DFT results

gas-phase oxidative addition TaHCp2 + GeH4 → TaH2(GeH3)Cp2 / ωB97M-V//ωB97X-D3(BJ) (remark: this method missed its lab check on activation energies; DFT didn't confirm the whole path; strong spin-orbit coupling is left out) / ΔH_TS (T = 298 K, triplet, step 1/2, rel. to separated reactants) 93.0 kJ/mol
gas-phase formation of BBr2I and AlBrI2 from BBr3 and AlI3 via ligand exchange / PBE0-D3(BJ)//ωB97X-D3(BJ) (remark: not checked against measurements) / relative enthalpy ΔH of the singlet TS in step 1 of 2 at 298 K (separated reactants as zero) -26.1 kJ/mol
gas-phase protolysis Co(EtCp)2 + HI → Co(EtCp)I + EtCpH, EtCpH: 1-ethylcyclopentadiene / PBE0-D3(BJ)//ωB97X-D3(BJ) (remark: the same calculation in ωB97M-V missed its lab check on activation energies) / transition-state enthalpy at 298 K relative to the separated reactants, doublet path, step 2 of 2 31.1 kJ/mol
gas-phase reaction between HfI4 and GeH3 yielding HfI3 and GeH3I by abstraction / ωB97M-V//ωB97X-D3(BJ) (remark: this method missed its lab check on activation energies; the saddle lies below the separated products; part of the path wasn't followed, so the barrier may be higher; strong spin-orbit coupling is left out) / transition-state enthalpy at 298 K (relative to the separated reactants, doublet path) 35.5 kJ/mol